Calculated properties

When orthorhombic ordered Ta₂.₅Nb₂.₅Mn (space group Pmmm) is calculated with OFR2, the density of states within about 0.4 eV of the Fermi level is 1.040 states/eV per atom.